Calculated properties

t-phase Hf0.5Zr0.5O2 (space group P42/nmc) with 6.25 cation% Sn, in-plane lattice fixed to the polar phase's (111) plane at 0% biaxial strain, most stable orientation of this phase, one Hf15Zr15Sn2O64 special quasirandom structure; DFT-PBEsol (remark: not checked against measurements); average high-frequency dielectric constant ε∞: 5.35
chromium-doped tetragonal Hf0.5Zr0.5O2 (space group P42/nmc) with Cr on 6.25% of its cation sites and compensating vacancies on 1.56% of its O sites, cell and ions relaxed to zero stress, single Hf15Zr15Cr2O63 SQS cell; DFT-HSE06 (remark: not checked against measurements; the tetragonal cell is distorted, and is tetragonal only on average); average high-frequency dielectric constant ε∞: 4.54